First-principles data

Ti₃Te₄ (titanium telluride) [R-3m] by MACE-MPA-0 (machine-learned potential) (remark: doubtful: it includes the strain energy of another functional's geometry) -> ΔEf -0.48 eV/atom
MgAu₅P (magnesium gold phosphide) [P4/mmm] by DFT (r2SCAN) -> ΔEf -0.12 eV/atom
LiAgSc₂Se₄ (lithium silver scandium selenide) [I-4] by r2SCAN+D3(BJ) -> ΔEf -1.38 eV/atom
CoPtNi₂Si₄ (cobalt platinum nickel silicide) [Amm2], Amm2 ordering, 50% unlike pairs by optB86b-vdW (remark: doubtful: it includes the strain energy of another functional's geometry) -> ΔEf -0.33 eV/atom